Calculated properties

| Crystal | Symmetry | Case | observed | Theory | Remark | Result |
|---|---|---|---|---|---|---|
| TaNbAsP | Imm2 | - | - | PET-MAD-S 1.6 (machine-learned potential) | - | volume 17 Å3/atom |
| Al2PSb | P-4m2 | neutral antimony on the phosphorus site (Sb_{P}), 32 atoms/cell | - | HSE | - | calculated max. energy gap near EF 1.335 eV; calculated electronic gap between occupied and empty levels 1.335 eV |
| AlInGaSe2S | Cm | - | - | PET-OMat-S+D3(BJ) (machine-learned potential) | - | G_VRH 15.61 GPa; VRH-averaged elastic modulus E 39.34 GPa; max. Γ phonon freq. (computed cell) 412.1 cm^-1; mixing energy relative to In2GaSe2S and Al2GaSe2S in the Cm structure -19.48 meV per atom |
| TaNb2W3C5 | Cm | - | - | PET-OMAD-S (machine-learned potential) | - | volume 11 Å3/atom |
| ScGaO3 | R32 | - | - | r²SCAN | - | volume 11 Å3/atom |
| CoNiGe2 | Pmc21 | +2% biaxial strain in the (100) plane, indexed on the ordered cell | - | GGA-PBE | - | density of states N(E) averaged over approximately EF ± 0.4 eV 0.453 states/eV per atom |
| Mn3Fe3Si2 | P-6m2 | Ga substituting for Si (site 1 of 2), 16.7% Ga | - | GGA-PBEsol | - | density of states N(E) averaged over approximately EF ± 0.4 eV 1.060 states/eV per atom; spin polarisation in the vicinity of the Fermi level 2.48 %; total spin moment per cell 26.8 μB; maximum local spin moment 1.514 μB |
| MgO | F-43m | (110) surface, 8.0 Å film | bulk MgO (magnesia, Fm-3m): band gap = 7.8 eV | HSE06@PBE | - | calculated Eg (direct) 4.720 eV |
| Cs2SiF6 | Fm-3m | - | - | GGA-PBEsol | - | calculated max. energy gap near EF 7.222 eV; calculated electronic gap between occupied and empty levels 7.222 eV |
| Si2CGe | Pmn21 | substitutional aluminum on the silicon site (Al_{Si}) (4-fold site), substitution level 1/16 | - | MACE-MPA-0 (machine-learned potential) | - | substitution energy E_sub -0.6 eV |
| chalcopyrite AgGaS2(110) surface | I-42d | 8.0-Å-thick slab | - | PET-OMAD-S+D3(BJ) (machine-learned potential) | - | surface energy γ 0.7 J m⁻² |
| MoGeSi | I4mm | substitutional antimony on the germanium site (Sb_{Ge}), substitution level 1/9 | - | GGA-PBEsol | - | substitution energy E_sub 1.3 eV |
| Ba2Hf7O16 | R-3 | neutral oxygen vacancy (V_{O}) (site 1 of 4), 25-atom host supercell, chemical potentials taken from the elemental phases | - | optB88-vdW | doubtful: it includes the strain energy of another functional's geometry | E_f 6.8 eV |
| BaTl2 | P63/mmc | (10-11) surface, 8.0 Å film | - | PW91 | - | density of states N(E) averaged over approximately EF ± 0.2 eV 0.757 states/eV per atom |
| NiIn2 | I4/mcm | - | - | r²SCAN | doubtful | density of states N(E) averaged over approximately EF ± 0.2 eV 0.413 states/eV per atom |
| Li4SrSe2I2 | P4/mmm | neutral iodine vacancy (V_{I}) (8-fold site), 36-atom host supercell, chemical potentials taken from the elemental phases | - | GGA-PBEsol | - | E_f 3.7 eV |
| Al16As4PN11 | I-42m | - | - | GGA-PBE | doubtful: the moment doesn't fit the electron count, so bands are partly filled on this k-mesh | maximum local spin moment 0.029 μB |
| Cd2SeTe(11-20) surface | P3m1 | 11.3-Å-thick slab | - | HSEsol | - | calculated band gap 1.9 eV |
| CoSi2 | I4/mmm | neutral native cobalt interstitial (Co_{i}), -1.2% biaxial (001) strain, 24-atom supercell, Si-rich conditions | - | GGA-PBE | - | E_f 1.1 eV |
| Mo2AsP(100) surface | Pmn21 | 9.8-Å-thick slab | - | GGA-PBEsol | - | density of states N(E) averaged over approximately EF ± 0.2 eV 0.637 states/eV per atom |
| Ba2Mg4Pb3Sb | P-4m2 | - | - | GGA-PBEsol | - | volume 30 Å3/atom |
| Sn2SiGeO8 | Immm | - | - | GGA-PBE | - | directional harmonic mean hole mass ⟨1/mh*⟩⁻¹ 1.407 m₀; G_VRH 108.0 GPa; VRH-averaged elastic modulus E 275.3 GPa; max. Γ phonon freq. (computed cell) 773.1 cm^-1; mixing energy relative to SnSiO4 and SnGeO4 in the Cmmm structure 3.166 meV per atom |
| Pb10S8TeSe | P-1 | - | - | GGA-PBE | - | ΔEf -0.5 eV atom⁻¹ |
| PtPdTe2Se2 | P3m1 | neutral tellurium vacancy (V_{Te}) (site 4 of 4), 36-atom host supercell, chemical potentials taken from the elemental phases | - | vdW-DF2 | doubtful: it includes the strain energy of another functional's geometry | E_f -0.4 eV |
| body-centered tetragonal In | - | - | density = 7.31 g/cm³ (distorted ccp) | r²SCAN | - | density ρ 7.237 g/cm3; average nearest-neighbour interatomic distance 3.307 Å |
| Se | Pbam | substitutional iodine dopant (I_{Se}), with 12.5% iodine | - | GGA-PBEsol | - | average distance from the dopant site to its 6 nearest neighbors 3.276 Å; change in cell volume per atom 28.15 % |
| La3In4Ga | I4/mcm | - | - | PET-OMAD-S (machine-learned potential) | - | volume 27 Å3/atom |
| Al2PAs | P-4m2 | neutral arsenic vacancy (V_{As}), 32-atom host supercell, chemical potentials taken from the elemental phases | - | r²SCAN | doubtful: it includes the strain energy of another functional's geometry | E_f 4.3 eV |
| Ga3Te2Se | C2/m | - | - | PBE+D3(BJ) | - | directional harmonic mean hole mass ⟨1/mh*⟩⁻¹ 0.318 m₀ |
| HfSnTe3S | Pm | neutral tellurium vacancy (V_{Te}) (site 3 of 3), 24-atom host supercell, chemical potentials taken from the elemental phases | - | DFT-LDA | doubtful: it includes the strain energy of another functional's geometry | E_f 0.8 eV |
| PdNiSi2 | Pmn21 | - | - | r²SCAN | - | unit-cell parameter a 3.386 Å; lattice parameter b 5.387 Å; c-axis length 5.890 Å; density ρ 6.839 g/cm3; average nearest-neighbour interatomic distance 2.339 Å; shortest nearest-neighbor distance 2.337 Å |
| LiI | P63mc | (10-10) surface, 7.9 Å film | LiI (Fm-3m): electron affinity = 1.4 eV | GGA-PBE | - | conduction band minimum below the vacuum level 2.1 eV |